Simulation summary

formula; space group; theory; remark; magnetization M [Bohr magnetons per atom]
monoclinic Bi2Ir; P21/c; r²SCAN+rVV10; -; 0.0
rhombohedral Zr2Y2N3; R-3m; r²SCAN; -; 0.0
orthorhombic GaCuPd3; Cmcm; r²SCAN+rVV10; -; 0.0
tetragonal CrMo8; I4/mmm; r²SCAN+rVV10; -; 0.0
orthorhombic Ni6Sm3Sb5; Pmmn; r²SCAN; 4f moments left out; 0.0
Mg4VO5; I4/m; r²SCAN; -; 0.0
rhombohedral PbSrS2; R-3m; r²SCAN; -; 0.0
Hf3Ta3N; Fd-3m; r²SCAN; -; 0.0